BaMgO2 (#129), (100) facet, 11.8 Å film by HISS -> computed smallest direct gap 4.587 eV
BaRh2GeP, (100) surface slab, about 8 Å thick, with Ir for the outermost Rh by HISS -> computed band-gap energy 0.0 eV
LaIn, (110) film, about 14 Å thick by AM05 -> density of states N(E) averaged over approximately EF ± 0.2 eV 0.837 states/eV per atom
PtTeSe4 (#12), antimony-for-selenium substitution (2-fold site), 1 in 24 by N12 (remark: doubtful: it includes the strain energy of another functional's geometry) -> energy of substitution -0.2 eV